Simulation summary

rhombohedral Sn4P3O12 [R3c, rhombohedral]
functional: r2SCAN meta-GGA
total spin mag. moment incl. SO coupling: 1.00 μB per formula unit

rhombohedral Sn3AsO4F3 [R3, rhombohedral]
functional: r2SCAN meta-GGA
C15: 2.7 GPa

Ga2O3 [Cmc21]
functional: r2SCAN meta-GGA
energy separation ΔE to the next valence band: 0.00 eV

monoclinic MgPdZn6 intermetallic [C2/m, monoclinic]
functional: r2SCAN meta-GGA
ε″ (interband, 3 eV): 12
ε″ (interband, 5 eV): 4.0

monoclinic americium tantalum fluoride (AmTaF7) [P2_1/m, monoclinic]
functional: r2SCAN meta-GGA
average volume per atom: 13.2 Å³ per atom

monoclinic potassium uranium telluride (K2UTe3) [C2/m, monoclinic]
functional: r2SCAN+rVV10
B_0: 26 GPa

triclinic vanadium tungsten oxide (VWO4) [P-1, triclinic]
functional: r2SCAN+U
d_NN(W–O): 1.84 angstrom
d_NN(V–O): 1.97 angstrom

tetragonal barium zirconium vanadium oxide (Ba2ZrVO6) [I4/mmm, tetragonal]
functional: r2SCAN+U
in-plane (ab) hole effective mass: 3.8 m_0
m_h* along c: 22 m_0

triclinic lead copper fluoride (PbCuF6) [P-1, triclinic]
functional: r2SCAN+U
magnetic moment per atom: 0.00 μB per atom

orthorhombic lanthanum uranium sulfide (LaUS3) [Pnma, orthorhombic]
functional: r2SCAN meta-GGA
mean Bader charge on lanthanum atoms: 1.86 e
mean Bader charge on uranium atoms: 1.96 e
mean Bader charge on sulfur atoms: -1.27 e

K3InF7 [Cm]
functional: r2SCAN meta-GGA
electron effective mass along [010]: 6.7 m_0
electron effective mass at 19° from [101]: 7.6 m_0
electron effective mass at 8° from [10−1]: 15 m_0

tetragonal nickel aluminum silicide (Ni9AlSi2) [P4/mmm, tetragonal]
functional: r2SCAN meta-GGA
spectral width of the hyperbolic regime: 0.00 eV
interband ε_2 averaged over 800–2500 nm: 59